Calculated properties

* monoclinic Cs3Au2I (C2/m, no. 12), C2/m-ordered: PET-MAD-S 1.6 (machine-learned potential) shear modulus (VRH average) 5.06 GPa, Young's modulus E in the Hill approximation 12.75 GPa, maximum zone-centre phonon frequency ω_max of the modelled cell 71.32 cm^-1, total-energy difference E − E(ordered Immm) -2.124 meV atom⁻¹, VRH Poisson's ratio 0.259, polycrystalline longitudinal sound velocity 1.757 km s⁻¹
* tetragonal Hf2ZrCo3 (P4/mmm, no. 123): DFT-LDA (remark: doubtful) shear modulus (VRH average) 40.34 GPa, Young's modulus E in the Hill approximation 112.9 GPa, C11 238.4 GPa, C12 163.2 GPa, C13 161.3 GPa, C33 229.6 GPa
* tetragonal CoIr4Zn (P4/mmm, no. 123): PET-OMat-S (machine-learned potential) shear modulus (VRH average) 125.6 GPa, Young's modulus E in the Hill approximation 321.0 GPa, C11 481.8 GPa, C12 115.2 GPa, C13 158.3 GPa, C33 354.9 GPa
* Sr2AuP (R3m), on the lattice of Ba2AuP: PET-OMat-S (machine-learned potential) shear modulus (VRH average) 6.64 GPa, Young's modulus E in the Hill approximation 17.33 GPa, C11 40.29 GPa, C12 12.82 GPa, C13 1.49 GPa, C33 26.83 GPa